DFT (LDA) run on Y2Mg2Ni [I4/mmm, no. 139] finished: ΔE_f = -0.21 eV atom⁻¹
r2SCAN+U+rVV10 run on cesium ditungstate [P21/c, no. 14] finished: ΔE_f = -2.32 eV atom⁻¹
r2SCAN+rVV10 run on Mo2Te3Se [Pm, no. 6] finished: ΔE_f = -0.39 eV atom⁻¹
DFT-r2SCAN run on L21 Co2NbGa finished: ΔE_f = -0.34 eV atom⁻¹